Computed values

| formula | space group | case | method | result |
|---|---|---|---|---|
| W₃MoO₁₂ | I4mm | - | Hartree-Fock | median energy of the optical transitions 14.52 eV |
| GePt₂S₄Se₂ | P3m1 | using the SnPt₂S₄Se₂ cell parameters | r²SCAN+rVV10 | median energy of the optical transitions 2.944 eV |
| Hf₃SnS₇Se | P3m1 | - | rev-vdW-DF2 | median energy of the optical transitions 4.089 eV; hole mass (harmonic mean over directions) 0.313 m_e |
| α-SrAl₂O₄ | - | - | PBEsol | median energy of the optical transitions 10.56 eV |
| Cd₃ZnSeTe₃ | P3m1 | - | TASK | median energy of the optical transitions 5.622 eV |
| SrHfSb2O8 | P-3m1 | - | PBEsol | median energy of the optical transitions 7.520 eV |
| LiLuCl4 | I41/a | - | PBEsol | median energy of the optical transitions 8.585 eV; hole mass (harmonic mean over directions) 1.734 m_e |
| Cs₂MgZnAg₂S₄ | C222 | - | PBEsol | median energy of the optical transitions 5.661 eV |
| orthorhombic CaZrO₃ | Pnma | +1.6% [010] uniaxial strain, lateral dimensions fixed | PBEsol | median energy of the optical transitions 7.794 eV; energy relative to the unstrained cell 2.544 meV/atom; uniaxial stress, positive in tension 4.394 GPa |
| Hg₂Be₂S₃Te | Cm | - | HSE06+BSE | median energy of the optical transitions 4.844 eV |
| Cs₂GeClBr₃ | Immm | - | LDA | median energy of the optical transitions 5.160 eV |
| Ca₂Bi₂O₇ | C2/m | - | r2SCAN | median energy of the optical transitions 5.876 eV |